First-principles data

At the binary-encounter-Bethe (BEB) theory on Hartree-Fock orbitals with an ωB97M-V threshold level, gaseous BaF2 (name: barium difluoride) (remark: not checked against measurements; too low, as an outer core shell is left out) shows a total electron impact ionisation cross-section at 12 eV of 0.156 Å², a total electron impact ionisation cross-section at 15 eV of 0.840 Å², a total electron impact ionisation cross-section at 20 eV of 2.12 Å², a total electron impact ionisation cross-section at 30 eV of 3.80 Å², a total electron impact ionisation cross-section at 50 eV of 5.30 Å² and a total electron impact ionisation cross-section at 70 eV of 5.81 Å².
At the ωB97M-V/SMD//B3LYP-D4 level, HF2⁻-induced splitting of YF2(H2O)-OY(OH)2(H2O) (Y2O3 model cluster) at its Y–O bond under aqueous conditions (3 additional explicit water molecules, 1 M etchant, pathway in which the metal first binds the incoming group) (remark: this method missed its lab check; in ωB97M-V/SMD it lies below a neighboring minimum, so is no barrier from that side; includes the metal's uptake of water; the metal may hold too few waters; forms with a further bridge, which can be much lower, were left out) shows a free energy of the third transition state (Y-O bond breaking) with respect to the isolated reactants at 25 °C of -104.2 kJ/mol.
According to PBEsol ΔSCF on r2SCAN+rVV10 geometries, a C atom (in C10H10Ni; bonded to H and 2 C, and to Si of the surface; one of 2 alike) of reacted NiCp2 (inserted into a surface Si-Si bond) on Si(100)-(2×1), with one H on each dimer atom (coverage 0.85 per nm²) (remark: not checked against measurements; other products may be lower) has an E_B(C 1s) − E_B(C 1s of C bonded to 4 H in gas-phase CH4) of -1.79 eV.
At the LAK level, Al_Ti in a stack of (010)-oriented m-ZrO2 between (001)-oriented TiN electrodes with an O excess of 5.5 nm⁻² (mixed N/O site (5 N, 1 O), 1.0 Å from the electrode's outermost plane at interface 1, 9.2×10¹³ cm⁻²) (remark: one site in one model; the defect moves or rebonds away from this site) shows a QTAIM atomic charge of Al of 2.54 e.
According to HSE06, the Zn_Ga–Zn_Ga complex in monoclinic InGaZnO4 (space group P2/m) (Ga and Zn ordered in rows, charge 0, spin 1, about C2h symmetry, nucleus: O with 1 Zn at 1.93 Å and 3 In at 2.17 to 2.20 Å, 2.92 Å from the atom with the most spin, mean of 2 alike) has a PAW-sphere p spin population of the atom of 0.038 electrons.
At the rev-vdW-DF2 level, adsorbed CHCNCH on Al/Ir-terminated IrAl(110) shows a net Bader charge of the adsorbate of -1.21 e, an adsorption-induced work function shift Δφ for a surface area of 1.02 nm² per adsorbate of -0.04 eV and an ω_max of the adsorbate (harmonic) of 3002 1/cm.
According to ωB97X-D3(BJ), gaseous SnF4(NCMe)⁺ (doublet, rearranged, cation of: (acetonitrile)tetrafluorotin) has a Hirshfeld partial charge on tin of 1.09 e, a minimum Hirshfeld charge on a single F atom of -0.20 e, a most positive Hirshfeld charge on a single F atom of 0.05 e, a net Hirshfeld spin population at the Sn site of 0.04, a min. Hirshfeld spin on one F atom of 0.00 and a max. Hirshfeld spin on any one F atom of 0.04.
At the optB88-vdW//rev-vdW-DF2 level, SiH3SiH(a) → SiH3(a) + SiH(a) at the Si-terminated NiSi2(111) surface (remark: not checked against measurements) shows a ΔE_r (each adsorbed species calculated separately) of -0.30 eV.
According to a collision-limit estimate on r2SCAN-D4//PBE0-D3(BJ), the gas-phase reaction Ir(hfac)(C2H4)2 → Ir(hfac)(C2H4) + C2H4 (hfac: hexafluoroacetylacetonato) (remark: not checked against measurements) has a log10 of an upper bound on the high-pressure rate constant in s⁻¹ at 200 °C of -6.9, a log10 of an upper bound on the high-pressure rate constant in s⁻¹ at 300 °C of -2.3 and a log10 of an upper bound on the high-pressure rate constant in s⁻¹ at 400 °C of 0.9.
At the r2SCAN level, a free-standing 0.22 nm thick (0001) film of hexagonal NbSi2 (space group P6222) (1 monolayer) (remark: magnetic here, unlike the bulk, perhaps spuriously; another spin state competes) shows a maximum atomic magnetic moment of 1.24 μB, a lowest signed atom-resolved magnetic moment (positive along the largest moment) of -0.02 μB and a summed site magnetic moments Σm_i per 3-atom cell of 1.20 μB.
At the CCSD(T)//ωB97X-D3(BJ) level, the gas-phase dissociative ionization e⁻ + ZnH(SMe) → ZnH + SMe⁺ + 2 e⁻ (remark: not checked against measurements) shows a thermochemical threshold E_th(0 K) of 12.68 eV.
At the ωB97M-V//ωB97X-D3(BJ) level, gaseous CF3CO (name: trifluoroacetyl radical) shows a carbon 2p content of the orbital vacated by vertical electron removal of 41 %, an oxygen 2p content of the orbital vacated by vertical electron removal of 30 %, a carbon 2s content of the orbital vacated by vertical electron removal of 16 %, a fluorine 2p content of the orbital vacated by vertical electron removal of 7 %, a proportion of the orbital losing an electron on vertical ionization that is not described by the free atoms' occupied shells of 6 % and a root-mean-square radius of the orbital emptied on vertical ionisation of 1.4 Å.
According to PBEsol, the band of the torsion of CH3 bonded to three Ru (one mode per cell) at the reacting site before the step Me* + H* → CH4 (earlier: CH4 dissociates at a bond to H) on clean (0001) surface of ruthenium (lateral cell size 1.0 nm²) (remark: such values missed their lab check in r2SCAN+rVV10) has a harmonic vibrational wavenumber ν̃ of 495 1/cm.
At the r2SCAN+rVV10 level, one CO molecule in organosilicate glass (SiCOH) with CH2 as a quarter of its bridges (modelled as Si32C16O48H32) (at one cell's bottleneck, in a ring of 8 Si, 2 C and 6 O atoms, centred 2.13 Å from the nearest atom of the undisturbed glass, closest contact O to H 2.21 Å, at the transition state) (remark: the glass is a bond-switching model) shows a highest harmonic frequency of the guest (host atoms fixed) of 2160 1/cm, a 2nd highest harmonic frequency from the guest-only partial Hessian of 290 1/cm, a 3rd highest harmonic vibrational wavenumber of the guest in the rigid glass of 250 1/cm, a 4th highest harmonic frequency from the guest-only partial Hessian of 210 1/cm and a 5th highest harmonic frequency from the guest-only partial Hessian of 180 1/cm.
According to HSE06 on r2SCAN geometries, an In atom (neighbours O at 2.10, 2.15, 2.15, 2.16 and 2.28 Å; nearest metal Ga at 3.01 Å; 2.02 Å from the defect) at an O vacancy (charge +1; the missing O was bonded to 2 In and 2 Ga; nearest metals Ga at 1.7 Å, In at 2.0 Å, In at 2.4 Å, Ga at 2.5 Å and Ga at 3.4 Å) in amorphous ternary oxide containing indium and gallium in a mole ratio of 1 to 2 (remark: a learned potential made the glass; this form is never the stable one in HSE06) has an atomic s spin population ρ_s in the PAW sphere of 0.045 electrons, an atomic p spin population (PAW sphere) of 0.044 electrons and a d spin density integrated over the atom's PAW sphere of 0.016 electrons.
At the ωB97M-V//r2SCAN+rVV10 level, the reaction O-H* + HfCl4 → O-HfCl3* + HCl at a full inhibitor layer of 2,2,6,6-tetramethyl-3,5-heptanedione (enol) (bound by Hthd + OH* → C11H19O2* + H2O; 1.7 per nm²), less one molecule per cell, on OH-terminated amorphous HfO2 (6.7 OH nm⁻²) (lateral cell area: 1.19 nm²) (remark: not checked against measurements; an unconfirmed saddle; one patch of a glass that a learned potential made) shows a transition-state energy relative to the separated reactants of -2.16 eV, a surface reaction barrier starting from the adsorbed state of 0.80 eV and a change in transition-state energy due to the inhibitor (inhibited − uninhibited, most favorable site on each) of -0.55 eV.
According to r2SCAN-D4/SMD//B3LYP-D4, Si-N cleavage by F⁻(aq) + NH4⁺(aq) in Si(NH2)3-NHSiH3 (SiN cluster model) (associative mechanism, 3 additional explicit waters, preformed etchant complex at 1 mol/L) (remark: this method missed its lab check; in ωB97M-V/SMD it lies below a neighboring minimum, so is no barrier from that side) has a free energy of the third transition state (Si-N bond breaking) with respect to the isolated reactants at 25 °C of 21.1 kJ/mol.
According to BEEF-vdW on rev-vdW-DF2 geometries, an ordered monolayer of the carboxylic acid C5H10O2 (R-COOH → RCOO* + ½ H2, R = butyl) on (111) face of bare copper (remark: this kind of calculation missed its lab check) has a surface density that minimises the energy per adsorbed molecule (3.64, 4.55 and 5.21 compared) of 4.55 molecules/nm².
At the binary-encounter-Bethe (BEB) theory on Hartree-Fock orbitals with an ωB97M-V threshold level, gaseous GaMe2Ph (name: dimethyl(phenyl)gallium) (remark: not checked against measurements) shows a total electron impact ionisation cross-section at 70 eV of 21.4 Å², a total electron impact ionisation cross-section at 100 eV of 20.8 Å², a total electron impact ionisation cross-section at 200 eV of 16.6 Å², a total electron impact ionisation cross-section at 500 eV of 9.88 Å² and a total electron impact ionisation cross-section at 1000 eV of 6.07 Å².
At the rev-vdW-DF2 level, PhSH adsorbed on Mo(110), with half a layer of O in threefold hollows (2×1) (non-dissociative adsorption, θ = 0.89 nm⁻²) shows a shortest adsorbate–surface S–Mo distance of 2.63 Å.
According to PBE0-D3(BJ), the gas-phase reaction Fe(thd)2 → Fe(thd) + thd (thd: 2,2,6,6-tetramethyl-3,5-heptanedionato) (remark: not checked against measurements; a ground state's spin is unsure) has a bond-breaking enthalpy at 298 K of 474.6 kJ/mol and an entropy change of the reaction at 298 K and 1 bar of 232 J/(mol K).
According to HSE06, a •Si≡Si_3 centre near the interface of Si(001)/SiO2/HfO2 (bottom interface Si(001)/SiO2, no. 4, 0.7 Å on the Si side) (remark: one site in one model; this method failed its lab check) has an ε_vert(0→-1) − E_V(Si) of 1.09 eV, an E_relax after vertical transition (0 → -1) of 0.31 eV, an ε_vert(-1→0) − E_V(Si) of 0.36 eV, an E_relax after vertical transition (-1 → 0) of 0.42 eV and a ΔQ between the relaxed geometries of charge states 0 and -1 of 2.9 amu^½ Å.
According to rev-vdW-DF2//r2SCAN+rVV10, H2 adsorbed on H-covered Co(0001) (1 ML, fcc sites) (lateral cell area: 0.84 nm²) (remark: not checked against measurements) has a non-dissociative adsorption energy (negative if bound) of -0.05 eV.
At the LDA level, In-doped wurtzite AlN with In on 25% of cation sites, confined to alternate (0001) planes (relaxed lattice, Al36In12N48 simulation cell) shows a clamped static relative permittivity perpendicular to the c axis of 9.13 and an ε_33^S (static) of 10.10.